a-Hf$_2$Si$_2$O$_5$N$_2$, one Ar atom, most stable location in one simulation box, center-to-nearest-atom distance in undisturbed glass: 2.68 Å, shortest contact: Ar···O 2.84 Å / rev-vdW-DF2 on r2SCAN+rVV10 geometries (remark: not checked against measurements; a learned potential made the glass) / solution energy (relative to the free gas, negative if bound) 0.18 eV
NbAl$_3$ [I4/mmm, no. 139], substitutional Ni on the Al site, lowest-energy inequivalent site, rich limits bounded by the elemental phases or spontaneous vacancy formation, competing compounds not considered / RPBE on r2SCAN geometries (remark: not checked against measurements) / Ni impurity formation energy in the Nb-rich limit, referenced to bulk Ni -0.25 eV / Ni impurity formation energy in the Al-rich limit, referenced to bulk Ni 0.31 eV
RhAl [Pm-3m, no. 221], P bound to the Rh vacancy, P with 8 Al and 6 Rh neighbors, including Rh vacancy formation, chemical potentials from gaseous P2 for P and the pure element for Rh / PBEsol on rescaled r2SCAN geometries (remark: not checked against measurements) / energy of solution ΔE$_{sol}$ (ZPE not included) 2.15 eV / ZPE-corrected solution energy (ZPE from r2SCAN) 2.16 eV
V2AlC [P63/mmc], interstitial In / RPBE on r2SCAN geometries (remark: not checked against measurements; it pushes an atom of Al off its site) / E$_{sol}$(In) vs. bulk In 4.30 eV